First-principles data

Crystal; Symmetry; System; Method; Remark; Result
the gas-phase dissociation CHI2 → CHI + I; -; -; CCSD(T)//ωB97X-D3(BJ); "not checked against measurements; a ground state's spin is unsure; spin-contaminated"; bond dissociation energy (BDE) at 0 K 2.43 eV
stepped Ir(211) with one top-plane Ir atom replaced by F; -; F displaced from the lattice site after relaxation; rev-vdW-DF2; metastable, as the impurity lies lower away from the site; "height of the fluorine atom over the uppermost atoms of the pristine surface 0.92 Å; off-center displacement of F 2.18 Å; F–Ir nearest-neighbour distance 2.16 Å; Bader charge of the fluorine atom -0.58 e; maximum relaxation distance of any host atom 0.14 Å"
annealed fcc Al(111) surface with 3.6 randomly deposited O atoms per nm²; -; 2-sample average, 111 Å² lateral cell; PBEsol + Boltzmann transport; "the same calculation in r2SCAN missed its lab check; the samples are probably one ordered structure"; "surface diffuseness 1 − p (0 = fully specular) 0.919; dρ/d(1/t) per surface in the thick-film limit 8.21 μΩ cm nm"
α-cristobalite SiO2(101) with 4.9 single silanols per nm²; -; "reaction O-SiH3* + NH2 → O-SiH2* + NH3 (hydrogen abstraction by a radical; following O-H* + SiH3(NiPr2) → O-SiH3* + HNiPr2; the grafted Si is bonded to one O of the surface), 1.63 nm² cell"; r2SCAN+rVV10; not checked against measurements; "overall reaction energy ΔE (isolated reactants → isolated products) -0.72 eV; reaction energy from isolated reactants to adsorbed products (before desorption) -1.31 eV; ΔE for desorption of the volatile product 0.58 eV"
NTa; P-6m2, No. 187; WC-type, uniaxial strain perpendicular to (0001), lateral lattice parameters fixed; r2SCAN meta-GGA; past the first instability in r2SCAN; "true tensile stress at 33% strain 116.8 GPa; true tensile stress at 36% strain 115.5 GPa; true tensile stress at 39% strain 112.2 GPa"
4H-CSi; -; carbon–hydrogen complex (C_Si–H_i), 4H host, defect with charge +1 and Cs point-group symmetry; PBEsol at r2SCAN's lattice; -; "smallest bond length r(H–C) at the defect centre (96-site cell, one-point Brillouin-zone sampling) 1.105 Å; average C–C bond length over 3 bonds to the defect C in a 96-site supercell with one k-point 1.530 Å"
Mo(110), with half a layer of O in threefold hollows (2×1); -; "C atom (bonded to 3 H and C; one of 2 alike) of intact adsorbed ZnEt2, coverage 0.89 per nm²"; PBEsol ΔSCF on r2SCAN+rVV10 geometries; "not checked against measurements; at best metastable, as a reacted form is lower"; binding-energy shift of the C 1s XPS peak, vacuum-referenced by adding the adsorbate-free surface's work function, relative to C attached to 3 H and one C in gas-phase ZnEt2 -1.41 eV
diamond (C); -; substitutional cobalt (CoC), q = +1, n_def = 1 × 10²⁰ cm⁻³, no scattering by free carriers; r2SCAN + T-matrix and Boltzmann transport; this method missed its lab check on dopants that give free carriers; "average inverse phonon lifetime due to defects at 4 THz 1.3 ns⁻¹; average inverse phonon lifetime due to defects at 6 THz 18 ns⁻¹; average inverse phonon lifetime due to defects at 8 THz 670 ns⁻¹; average inverse phonon lifetime due to defects at 12 THz 62 ns⁻¹; average inverse phonon lifetime due to defects at 16 THz 87 ns⁻¹; average inverse phonon lifetime due to defects at 24 THz 100 ns⁻¹"
reaction Ru(tmm)* + O* → Ru(CH2C(CH)CH2)* + OH* on Ru(0001); -; tmm: trimethylenemethane; r2SCAN+rVV10//rev-vdW-DF2; this method puts whole depositions too far uphill; reaction energy relative to isolated adsorbed species, without coadsorbate interactions 0.41 eV
clean Si(001)-(2×1); -; reaction Ge (adatom) + Si (top layer) → Ge (top layer) + Si (adatom) (incorporation of an adatom), slab model with a 2.36 nm² lateral cell; HSE06-D3(BJ)//r2SCAN+rVV10; not checked against measurements; energy of incorporation, negative when favorable 0.05 eV
bare (111) face of Pt; -; one impact of a neutral 4 eV Xe atom, target at 0 K, bombarded at 45° to the normal, line of incidence 1.09 and 1.00 Å from two Pt atoms in the top surface plane, depth zero at the highest host atom, negative on the vacuum side; r2SCAN molecular dynamics; one trajectory, not a mean; "change in potential energy ΔU at t = 1.3 fs -0.06 eV; change in potential energy ΔU at t = 27.2 fs -0.10 eV; change in potential energy ΔU at t = 53.7 fs -0.12 eV; change in potential energy ΔU at t = 80.2 fs -0.02 eV; change in potential energy ΔU at t = 107.4 fs 0.34 eV; change in potential energy ΔU at t = 136.6 fs 1.37 eV"
gas-phase reaction BH2(OiPr) → BH(OiPr) + H; -; -; r2SCAN-D4//PBE0-D3(BJ); not checked against measurements; bond-breaking enthalpy at 298 K 413.5 kJ mol⁻¹
BN; F-43m; Mo on B's site, charge +1, 2 unpaired electrons, no free-carrier scattering, 1e20 defects/cm³; PBEsol (partly with r2SCAN force constants) + T-matrix and Boltzmann transport; "the same calculation in r2SCAN missed its lab check on dopants that give free carriers; the defect's scattering is probably a little low; leaves out scattering by the defect's spin or reorientation; from a small supercell, whose images affect the defect strongly"; "drop in κ_lat at T = 300 K 63 %; 1/κ_defective − 1/κ_pristine at 300 K 1.9 m K/kW"
HfSi2; Cmcm; -; PBEsol + defect scattering theory; not checked against measurements; ρ_0 per at.% excess Si (dilute limit, Hf vacancies) 56.4 μΩ-cm
clean TiN(100) surface; -; "reaction MoO2Cl2 → MoO2Cl* + Cl* at a full inhibitor layer of butylphosphonic acid (bound by BuPO3H2 → PC4H10O3* + ½ H2; 5.6 per nm²), 1.78 nm² of surface per supercell"; rev-vdW-DF2//r2SCAN+rVV10; "not checked against measurements; from a constrained structure, not a true saddle; its electronic state is in doubt"; "E_TS relative to the separated reactants 6.10 eV; activation barrier from the adsorbed state 6.53 eV; ΔE_TS = E_TS(with inhibitor) − E_TS(without inhibitor), best site on each surface 9.35 eV"
gas-phase dissociative ionization e⁻ + GeH(NMe2) → Ge(NMe2) + H⁺ + 2 e⁻; -; -; ωB97M-V//ωB97X-D3(BJ); not checked against measurements; E_th (thermochemical, 0 K) 16.39 eV
amorphous Al2O3 with 7.2 OH/nm²; -; "band of the O-H stretch of OH bonded to two Al (the 3rd highest in wavenumber of 3 such; one mode per cell), computational cell 1.1 nm² in area"; DFT (PBEsol); one small patch, and a learned potential made the glass; ⟨d⟩ of the stretching bonds 0.995 Å
Al(N(CH3)2)F2* → Al(N(CH3)2)F* + F* on the Al/Ni-terminated NiAl(110) surface; -; -; RPBE//rev-vdW-DF2; this method puts whole depositions too far uphill; reaction energy relative to isolated adsorbed species, without coadsorbate interactions 0.63 eV
Ta(110) (clean surface); -; "surface Ta atom (bonded to H and 10 Ta; level with the adsorbate-free surface's top heavy atom; one of 2 alike) beside reacted HCl (split into Cl (on Ta) and H (on Ta)), adsorbed at a surface density of 0.81 × 10¹⁴ per cm²"; r2SCAN on r2SCAN+rVV10 geometries; other products may be lower; "ground-state Bader charge of Ta 0.09 e; q_Bader(Ta) with the core hole (hole charge included) -0.61 e; spread of the Ta 4f7/2 initial-state shifts across like atoms (highest minus lowest) 0.13 eV"
gaseous Ti(NMe2)(OH); -; name: (dimethylamido)(hydroxo)titanium; ωB97M-V//ωB97X-D3(BJ); -; "energy of the relaxed cation relative to the cation at the neutral geometry -0.18 eV; anion energy change on optimisation from the neutral molecule's geometry -0.09 eV"
oxygen vacancy (V_O) in amorphous indium gallium zinc oxide with In:Ga:Zn = 1:1:2; -; 162-atom supercell, sample 8, E_F at the CBM, referenced to ½O2; DD-PBE0; "a learned potential made the glass; not checked against measurements; corrected for the glass's own relaxation"; ΔE_f(min) + ΔE_m(long-range) for charge state +2 4.44 eV
amorphous Ga2O3 containing an O_i defect; -; Fermi level at the CBM, chemical potential set by ½O2, site forming a peroxide-type O–O dimer in the 0 charge state, with Ga neighbors at 1.95 and 1.97 Å from one atom and 1.91 and 2.03 Å from the other; DD-PBE0; "a learned potential made the glass; not checked against measurements, and a related check on crystals missed; one site in one model"; "E_form, charge state 0 0.98 eV; E_form, charge state -2 -3.24 eV"
low-density amorphous InGaZnO4 (4.75 g/cm³); -; "Zn atom (bonded to 4 O; 3.55 Å from the defect) at interstitial H (charge +1; as a hydroxyl; nearest metals Zn at 2.4 Å, In at 2.5 Å, Zn at 2.8 Å, Zn at 2.9 Å and Ga at 3.2 Å)"; r2SCAN meta-GGA; "such values missed their lab check; a learned potential made the glass; includes a lasting rearrangement of the glass"; "electric quadrupole interaction constant C_Q(⁶⁷Zn) 37.4 MHz; electric field gradient asymmetry parameter 0.38"
bare W(110) slab; -; "tetrakis(dimethylamido)hafnium adsorbed on a full inhibitor layer of 2,2,6,6-tetramethyl-3,5-heptanedione (enol) (bound by Hthd → C11H19O2* + ½ H2; 1.3 per nm²), 1.48 nm² of surface per supercell"; transition-state theory on r2SCAN+rVV10; "not checked against measurements; with estimated vibrations"; "Arrhenius E_des for intact molecular desorption at 250 °C 0.81 eV; log10(A_des / s⁻¹) for molecular desorption at 250 °C 19.1; log10 of the molecular desorption rate constant in s⁻¹ at 150 °C 9.4; log10 of the molecular desorption rate constant in s⁻¹ at 250 °C 11.2; log10 of the molecular desorption rate constant in s⁻¹ at 350 °C 12.5"